Simulation summary

We ran rev-vdW-DF2 on the band of the umbrella of CH3 bonded to Si (3 modes per cell) at the reacting site before the step O-SiMe3* + SiCl4 → O-SiCl3* + SiMe3Cl (earlier: SiMe3(NMe2) binds at O-H and loses NMe2 as HNMe2) on α-cristobalite SiO2(101) with 4.9 single silanols per nm² (1.6 nm² cell) (remark: such values missed their lab check in r2SCAN+rVV10) and found that its ω_harm (intensity-weighted mean) is 1243 cm^-1.